Calculated properties

| Compound | Symmetry | Case | Theory | Remark | Result |
|---|---|---|---|---|---|
| Rh2TiSi(100) surface | I4/mmm | 3.9 Å thick layer | r2SCAN meta-GGA | - | density of states within about 0.2 eV of the Fermi level 0.850 states/eV per atom |
| ZnPdZrMg | F-43m | - | r²SCAN+SOC | - | density of states within about 0.2 eV of the Fermi level 0.479 states/eV per atom; mean Fermi velocity 4.195 10⁵ m/s |
| Nb2SC MAX phase(11-20) surface | - | 6.5 Å thick layer | AM05 | - | density of states within about 0.2 eV of the Fermi level 0.711 states/eV per atom |
| In5AgLa6 | - | film with its surfaces parallel to the (010) planes, thickness ≈ 8 Å, indexed as {110} in the underlying cubic cell, Sn substituted for the outermost In | HSE06 hybrid DFT | - | density of states within about 0.2 eV of the Fermi level 0.638 states/eV per atom |
| NiBaSi(101) surface | P4/nmm | 11.1 Å thick layer | DFT (PBEsol) | - | density of states within about 0.2 eV of the Fermi level 0.768 states/eV per atom |
| Ni4CoFe | Pmm2 | - | r²SCAN+rVV10 | - | density of states within about 0.2 eV of the Fermi level 0.822 states/eV per atom; spin polarisation near the Fermi level -64.29 %; largest spin moment on one atom 3.023 μB |
| Sc4BBrCl4 | C2/m | - | r2SCAN meta-GGA | - | density of states within about 0.2 eV of the Fermi level 0.420 states/eV per atom |
| CrIr | Cmmm | (100) surface, 11.4 Å film | r²SCAN+rVV10 | doubtful: the run may have ended in a false, metastable or unconverged electronic or spin state | density of states within about 0.2 eV of the Fermi level 0.979 states/eV per atom; spin polarisation near the Fermi level 38.90 %; largest spin moment on one atom 3.781 μB |
| Sn3Cu2Au(11-20) surface | R-3 | 3.6 Å thick layer | HSE06 hybrid DFT | - | density of states within about 0.2 eV of the Fermi level 0.497 states/eV per atom |
| Co4WTa(10-10) surface | P6_3mc | 12.1 Å thick layer | r2SCAN meta-GGA | - | density of states within about 0.2 eV of the Fermi level 1.308 states/eV per atom |
| Ag2Te3(010) surface | Immm | 13.0 Å thick layer | r2SCAN meta-GGA | doubtful | density of states within about 0.2 eV of the Fermi level 0.282 states/eV per atom |
| InAu2Lu2(100) surface | P4/mbm | 11.6 Å thick layer | DFT (PBEsol) | - | density of states within about 0.2 eV of the Fermi level 0.811 states/eV per atom |
| GaCu4Pd7(10-10) surface | P-3m1 | 7.3 Å thick layer | HISS | doubtful | density of states within about 0.2 eV of the Fermi level 0.275 states/eV per atom |
| Ti2PSe2 | R-3m | 2D slab, thickness of 3 layers | LDA (VWN) | - | density of states within about 0.2 eV of the Fermi level 0.417 states/eV per atom |
| NiFe2Mn(11-20) surface | R-3m | 4.9 Å thick layer | DFT (PBEsol) | doubtful | density of states within about 0.2 eV of the Fermi level 1.367 states/eV per atom; spin polarisation near the Fermi level -36.61 %; largest spin moment on one atom 2.731 μB |
| TiZrSi(001) surface | I4/mmm | 22.0 Å thick layer | DFT-LDA | - | density of states within about 0.2 eV of the Fermi level 1.103 states/eV per atom |
| CsCl-type ThSb(110) surface | - | 8.1 Å thick layer | r2SCAN meta-GGA | - | density of states within about 0.2 eV of the Fermi level 0.905 states/eV per atom |
| Ni3Nb(0001) surface | R-3m | 12.8 Å thick layer | HSE06 hybrid DFT | - | density of states within about 0.2 eV of the Fermi level 0.303 states/eV per atom |
| TiPt7 | I4/mmm | (100) surface, 9.7 Å film | r²SCAN+SOC | - | density of states within about 0.2 eV of the Fermi level 0.838 states/eV per atom |
| Zn5Au6Mg(001) surface | Immm | 6.6 Å thick layer | r2SCAN meta-GGA | - | density of states within about 0.2 eV of the Fermi level 0.377 states/eV per atom |
| Al2CuSc3(101) surface | P4/mmm | 12.3 Å thick layer | DFT (PBEsol) | - | density of states within about 0.2 eV of the Fermi level 0.692 states/eV per atom |
| Ag2Ba4N | - | film with its surfaces parallel to the (010) planes, ca. 12 Å thick, in the ordered crystal's own setting, outermost Ba sites occupied by Ca | DFT (PBEsol) | - | density of states within about 0.2 eV of the Fermi level 0.834 states/eV per atom |
| Ni2Rh7 | P-31m | - | r2SCAN meta-GGA | - | density of states within about 0.2 eV of the Fermi level 1.300 states/eV per atom; spin polarisation near the Fermi level 3.65 %; largest spin moment on one atom 0.949 μB |
| Ag3Al7 | C2/m | (110) surface, 8.7 Å film | r2SCAN meta-GGA | - | density of states within about 0.2 eV of the Fermi level 0.300 states/eV per atom |
| Rh2Zr(100) surface | Pnma | 11.1 Å thick layer | DFT (PBEsol) | - | density of states within about 0.2 eV of the Fermi level 0.846 states/eV per atom |
| Ga5NiPdSr | Imm2 | - | DFT (PBEsol) | - | density of states within about 0.2 eV of the Fermi level 0.297 states/eV per atom; shear modulus (Hill average) 42.49 GPa; Young's modulus (Hill average) 108.4 GPa; Poisson's ratio (Hill average) 0.275; longitudinal speed of sound in a polycrystal 4.404 km/s; transverse speed of sound in a polycrystal 2.452 km/s |
| Zn2AuPd6 | - | film with its surfaces parallel to the (010) planes, ~11 Å thick ({001} of the parent tetragonal lattice), outermost Pd replaced by Pt | r2SCAN meta-GGA | - | density of states within about 0.2 eV of the Fermi level 0.669 states/eV per atom |
| Pt4W(110) surface | I4/m | 13.2 Å thick layer | r²SCAN+D3(BJ)-ATM+SOC | - | density of states within about 0.2 eV of the Fermi level 0.783 states/eV per atom |
| PdPt4Fe5(101) surface | P4/mmm | 10.6 Å thick layer | HSE03 | - | density of states within about 0.2 eV of the Fermi level 0.398 states/eV per atom; spin polarisation near the Fermi level -37.36 %; largest spin moment on one atom 3.641 μB |
| AlCuAuMn | F-43m | - | PBEsol+SOC | - | density of states within about 0.2 eV of the Fermi level 0.320 states/eV per atom; largest spin moment on one atom 3.509 μB; largest orbital moment on one atom, in size 0.019 μB |
| CuNi | P6_3/mmc | - | DFT (PBEsol) | - | density of states within about 0.2 eV of the Fermi level 0.917 states/eV per atom; mean Fermi velocity 3.129 10⁵ m/s |
| Cu3Pt4W | I4/mmm | - | r²SCAN+SOC | - | density of states within about 0.2 eV of the Fermi level 0.429 states/eV per atom |